crystal, case, functional, remark, forward barrier height from the neighbouring reactant-side minimum to the transition state [eV], transition-state energy relative to the local minimum just after it on the reaction path [eV]
reaction CH3C(CH2)CHC(CH3)CH2O* → dmpd* + O* on Ru(0001), "dmpd: 2,4-dimethylpentadienyl", non-spin-polarized r2SCAN+rVV10//rev-vdW-DF2, the same calculation in rev-vdW-DF2 missed its lab check; these minima needn't be the lowest, 0.702, 1.630
decomposition of the SiO adsorbate to O and Si adatoms on iridium (211), -, non-spin-polarized r2SCAN+rVV10//rev-vdW-DF2 in VASP, the same calculation in rev-vdW-DF2 missed its lab check; these minima needn't be the lowest, 1.152, 0.389
bond scission of adsorbed PF3 that gives PF2* and F* on rhodium (211), -, non-spin-polarized r2SCAN+rVV10//rev-vdW-DF2, the same calculation in rev-vdW-DF2 missed its lab check; these minima needn't be the lowest, 0.246, 0.659
decomposition of the BO adsorbate to B and O adatoms on molybdenum (321), -, non-spin-polarized r2SCAN+rVV10//rev-vdW-DF2 in VASP, the same calculation in rev-vdW-DF2 missed its lab check; these minima needn't be the lowest, 0.888, 0.452